Relaxed structures from a DFT study of the reaction WF5* → WF4* + F* (further dissociation; following WF6 → WF5* + F*; the grafted W is bonded to one Pt of the surface) on bare Pt(111)

They can include metastable forms and reference structures, such as a clean host or a free molecule. Learned potentials proposed many of the starting structures, and made any amorphous part.

A slab (F6Pt64W), relaxed in r2SCAN+rVV10 with the first 32 atoms held:
71
Lattice="11.1024 0 0 -5.5512 9.615 0 0 0 25" pbc="T T F"
Pt 0 1.602 6
Pt 2.776 1.602 6
Pt 5.551 1.602 6
Pt 8.327 1.602 6
Pt -1.388 4.006 6
Pt 1.388 4.006 6
Pt 4.163 4.006 6
Pt 6.939 4.006 6
Pt -2.776 6.41 6
Pt 0 6.41 6
Pt 2.776 6.41 6
Pt 5.551 6.41 6
Pt -4.163 8.814 6
Pt -1.388 8.814 6
Pt 1.388 8.814 6
Pt 4.163 8.814 6
Pt 1.388 0.801 8.266
Pt 4.163 0.801 8.266
Pt 6.939 0.801 8.266
Pt 9.715 0.801 8.266
Pt 0 3.205 8.266
Pt 2.776 3.205 8.266
Pt 5.551 3.205 8.266
Pt 8.327 3.205 8.266
Pt -1.388 5.609 8.266
Pt 1.388 5.609 8.266
Pt 4.163 5.609 8.266
Pt 6.939 5.609 8.266
Pt -2.776 8.012 8.266
Pt 0 8.012 8.266
Pt 2.776 8.012 8.266
Pt 5.551 8.012 8.266
Pt 0 0.001 10.499
Pt 2.782 0.011 10.5
Pt 5.552 0.007 10.494
Pt 8.326 0.001 10.505
Pt -1.388 2.405 10.5
Pt 1.39 2.405 10.508
Pt 4.167 2.431 10.544
Pt 6.943 2.404 10.501
Pt -2.781 4.82 10.532
Pt 0.012 4.806 10.501
Pt 2.8 4.797 10.543
Pt 5.531 4.796 10.54
Pt -4.158 7.203 10.526
Pt -1.395 7.206 10.53
Pt 1.394 7.208 10.496
Pt 4.164 7.215 10.498
Pt 0.004 1.604 12.791
Pt 2.778 1.597 12.788
Pt 5.56 1.592 12.787
Pt 8.334 1.598 12.79
Pt -1.37 3.985 12.774
Pt 1.387 4.009 12.79
Pt 6.945 3.987 12.775
Pt -2.767 6.413 12.846
Pt 0.028 6.414 12.773
Pt 2.773 6.421 12.786
Pt 5.538 6.423 12.769
Pt -4.173 8.839 12.77
Pt -1.369 8.834 12.772
Pt 1.396 8.818 12.785
Pt 4.163 8.821 12.787
Pt 4.166 4.006 13.052
F -2.793 6.438 14.79
W 4.212 4.025 15.512
F 4.082 2.178 15.628
F 6.064 3.893 15.565
F 2.363 4.154 15.627
F 4.343 5.874 15.606
F 4.241 4.032 17.38

A slab (F6Pt64W), relaxed in r2SCAN+rVV10 with the first 32 atoms held:
71
Lattice="11.1024 0 0 -5.5512 9.615 0 0 0 25" pbc="T T F"
Pt 0 1.602 6
Pt 2.776 1.602 6
Pt 5.551 1.602 6
Pt 8.327 1.602 6
Pt -1.388 4.006 6
Pt 1.388 4.006 6
Pt 4.163 4.006 6
Pt 6.939 4.006 6
Pt -2.776 6.41 6
Pt 0 6.41 6
Pt 2.776 6.41 6
Pt 5.551 6.41 6
Pt -4.163 8.814 6
Pt -1.388 8.814 6
Pt 1.388 8.814 6
Pt 4.163 8.814 6
Pt 1.388 0.801 8.266
Pt 4.163 0.801 8.266
Pt 6.939 0.801 8.266
Pt 9.715 0.801 8.266
Pt 0 3.205 8.266
Pt 2.776 3.205 8.266
Pt 5.551 3.205 8.266
Pt 8.327 3.205 8.266
Pt -1.388 5.609 8.266
Pt 1.388 5.609 8.266
Pt 4.163 5.609 8.266
Pt 6.939 5.609 8.266
Pt -2.776 8.012 8.266
Pt 0 8.012 8.266
Pt 2.776 8.012 8.266
Pt 5.551 8.012 8.266
Pt 2.766 0.028 10.529
Pt 1.39 2.403 10.531
Pt 4.144 2.402 10.528
Pt 6.931 2.395 10.491
Pt 9.709 2.397 10.494
Pt 0.028 4.789 10.508
Pt 2.78 4.804 10.529
Pt 8.32 4.806 10.523
Pt -1.4 7.201 10.526
Pt 1.392 7.207 10.493
Pt 4.155 7.202 10.492
Pt 6.941 7.2 10.529
Pt -0.007 9.599 10.492
Pt 5.541 9.602 10.495
Pt 8.319 0.017 10.559
Pt 5.543 4.77 10.562
Pt -1.296 4.022 12.713
Pt 8.289 1.484 12.773
Pt -0.036 1.569 12.771
Pt 5.512 1.556 12.755
Pt 6.798 4.005 12.765
Pt -2.798 6.404 12.814
Pt 0.025 6.401 12.78
Pt 2.753 6.413 12.808
Pt 5.48 6.414 12.786
Pt -4.189 8.824 12.784
Pt -1.418 8.82 12.783
Pt 1.334 8.753 12.805
Pt 4.161 8.762 12.802
Pt 2.742 1.591 12.929
Pt 1.397 3.995 12.903
Pt 4.09 3.995 12.917
F 7.982 2.996 14.311
F -2.773 6.313 14.756
W 2.757 3.029 15.051
F 2.725 4.809 15.606
F 1.019 3.034 15.69
F 4.488 3.082 15.704
F 2.78 1.344 15.826

A slab (F6Pt64W), relaxed in r2SCAN+rVV10 with the first 32 atoms held:
71
Lattice="11.1024 0 0 -5.5512 9.615 0 0 0 25" pbc="T T F"
Pt 0 1.602 6
Pt 2.776 1.602 6
Pt 5.551 1.602 6
Pt 8.327 1.602 6
Pt -1.388 4.006 6
Pt 1.388 4.006 6
Pt 4.163 4.006 6
Pt 6.939 4.006 6
Pt -2.776 6.41 6
Pt 0 6.41 6
Pt 2.776 6.41 6
Pt 5.551 6.41 6
Pt -4.163 8.814 6
Pt -1.388 8.814 6
Pt 1.388 8.814 6
Pt 4.163 8.814 6
Pt 1.388 0.801 8.266
Pt 4.163 0.801 8.266
Pt 6.939 0.801 8.266
Pt 9.715 0.801 8.266
Pt 0 3.205 8.266
Pt 2.776 3.205 8.266
Pt 5.551 3.205 8.266
Pt 8.327 3.205 8.266
Pt -1.388 5.609 8.266
Pt 1.388 5.609 8.266
Pt 4.163 5.609 8.266
Pt 6.939 5.609 8.266
Pt -2.776 8.012 8.266
Pt 0 8.012 8.266
Pt 2.776 8.012 8.266
Pt 5.551 8.012 8.266
Pt 5.557 0.006 10.517
Pt -1.386 2.399 10.495
Pt 1.391 2.401 10.496
Pt 6.935 2.393 10.526
Pt -2.772 4.812 10.524
Pt 0.008 4.802 10.501
Pt 2.785 4.8 10.523
Pt 5.548 4.804 10.531
Pt -1.389 7.2 10.516
Pt 1.415 7.193 10.508
Pt 4.171 7.203 10.522
Pt 6.936 7.185 10.546
Pt -2.774 9.613 10.497
Pt 2.781 9.607 10.502
Pt 5.552 9.609 10.496
Pt 4.182 2.422 10.561
Pt 0.013 1.587 12.792
Pt 2.763 1.598 12.774
Pt 8.357 1.584 12.777
Pt -1.364 3.978 12.773
Pt 1.37 3.982 12.791
Pt 6.974 3.982 12.768
Pt -2.786 6.403 12.843
Pt 0.041 6.398 12.769
Pt -4.178 8.808 12.771
Pt -1.378 8.803 12.751
Pt 1.415 8.777 12.773
Pt 4.172 8.824 12.791
Pt 5.549 1.606 12.852
Pt 4.153 4.018 12.905
Pt 2.791 6.404 12.885
Pt 5.523 6.401 12.876
F 5.623 1.506 14.793
F -2.677 6.398 14.784
W 4.06 5.431 15.037
F 5.795 5.207 15.623
F 4.33 7.187 15.592
F 2.354 5.713 15.702
F 3.81 3.774 15.814

A slab (F6Pt64W), relaxed in r2SCAN+rVV10 with the first 32 atoms held:
71
Lattice="11.1024 0 0 -5.5512 9.615 0 0 0 25" pbc="T T F"
Pt 0 1.602 6
Pt 2.776 1.602 6
Pt 5.551 1.602 6
Pt 8.327 1.602 6
Pt -1.388 4.006 6
Pt 1.388 4.006 6
Pt 4.163 4.006 6
Pt 6.939 4.006 6
Pt -2.776 6.41 6
Pt 0 6.41 6
Pt 2.776 6.41 6
Pt 5.551 6.41 6
Pt -4.163 8.814 6
Pt -1.388 8.814 6
Pt 1.388 8.814 6
Pt 4.163 8.814 6
Pt 1.388 0.801 8.266
Pt 4.163 0.801 8.266
Pt 6.939 0.801 8.266
Pt 9.715 0.801 8.266
Pt 0 3.205 8.266
Pt 2.776 3.205 8.266
Pt 5.551 3.205 8.266
Pt 8.327 3.205 8.266
Pt -1.388 5.609 8.266
Pt 1.388 5.609 8.266
Pt 4.163 5.609 8.266
Pt 6.939 5.609 8.266
Pt -2.776 8.012 8.266
Pt 0 8.012 8.266
Pt 2.776 8.012 8.266
Pt 5.551 8.012 8.266
Pt 2.772 0.001 10.497
Pt 5.551 0.028 10.516
Pt 8.323 0.001 10.503
Pt 1.385 2.412 10.528
Pt 4.165 2.407 10.533
Pt 6.933 2.409 10.521
Pt 9.707 2.402 10.492
Pt 0.005 4.805 10.516
Pt 5.536 4.802 10.527
Pt 8.298 4.814 10.537
Pt -1.401 7.21 10.514
Pt 1.39 7.216 10.493
Pt 4.16 7.208 10.493
Pt 6.94 7.202 10.532
Pt 5.547 9.61 10.495
Pt 2.783 4.781 10.566
Pt -0.022 1.583 12.773
Pt 2.756 1.57 12.783
Pt 8.334 1.582 12.789
Pt -1.425 3.984 12.752
Pt 1.396 4.007 12.842
Pt -2.793 6.399 12.839
Pt 0.006 6.435 12.75
Pt 2.783 6.42 12.781
Pt 5.522 6.435 12.782
Pt -4.183 8.827 12.774
Pt -1.375 8.844 12.771
Pt 1.378 8.826 12.789
Pt 4.146 8.81 12.791
Pt 5.556 1.604 12.896
Pt 4.183 4 12.922
Pt 6.913 3.977 12.87
F 1.206 3.992 14.776
F -2.723 6.481 14.779
W 5.408 3.174 15.043
F 7.077 2.529 15.564
F 6.093 4.781 15.642
F 4.817 1.565 15.743
F 3.854 3.798 15.817

A slab (F6Pt64W), relaxed in r2SCAN+rVV10 with the first 32 atoms held:
71
Lattice="11.1024 0 0 -5.5512 9.615 0 0 0 25" pbc="T T F"
Pt 0 1.602 6
Pt 2.776 1.602 6
Pt 5.551 1.602 6
Pt 8.327 1.602 6
Pt -1.388 4.006 6
Pt 1.388 4.006 6
Pt 4.163 4.006 6
Pt 6.939 4.006 6
Pt -2.776 6.41 6
Pt 0 6.41 6
Pt 2.776 6.41 6
Pt 5.551 6.41 6
Pt -4.163 8.814 6
Pt -1.388 8.814 6
Pt 1.388 8.814 6
Pt 4.163 8.814 6
Pt 1.388 0.801 8.266
Pt 4.163 0.801 8.266
Pt 6.939 0.801 8.266
Pt 9.715 0.801 8.266
Pt 0 3.205 8.266
Pt 2.776 3.205 8.266
Pt 5.551 3.205 8.266
Pt 8.327 3.205 8.266
Pt -1.388 5.609 8.266
Pt 1.388 5.609 8.266
Pt 4.163 5.609 8.266
Pt 6.939 5.609 8.266
Pt -2.776 8.012 8.266
Pt 0 8.012 8.266
Pt 2.776 8.012 8.266
Pt 5.551 8.012 8.266
Pt 2.776 0.005 10.521
Pt 1.399 2.397 10.53
Pt 4.153 2.419 10.545
Pt 6.939 2.405 10.491
Pt 9.713 2.403 10.495
Pt -2.778 4.814 10.53
Pt 0 4.807 10.496
Pt 2.781 4.811 10.525
Pt 5.547 4.807 10.526
Pt -1.398 7.203 10.516
Pt 1.413 7.2 10.512
Pt 4.173 7.205 10.525
Pt 0.007 9.613 10.492
Pt 2.779 9.611 10.502
Pt 5.55 9.609 10.494
Pt 6.929 7.18 10.559
Pt -0.021 1.597 12.775
Pt 2.784 1.621 12.841
Pt 5.567 1.61 12.772
Pt 8.321 1.592 12.788
Pt -1.381 3.986 12.773
Pt 1.358 4.011 12.778
Pt 6.951 3.97 12.78
Pt -2.788 6.406 12.849
Pt 0.039 6.411 12.772
Pt -4.189 8.804 12.761
Pt -1.359 8.811 12.753
Pt 1.399 8.803 12.785
Pt 4.154 8.837 12.791
Pt 4.166 4.034 12.871
Pt 2.78 6.405 12.884
Pt 5.524 6.406 12.916
F 2.773 1.546 14.783
F -2.647 6.362 14.788
W 4.257 5.71 15.039
F 2.766 4.725 15.554
F 5.181 4.233 15.656
F 3.27 7.135 15.694
F 5.649 6.63 15.83
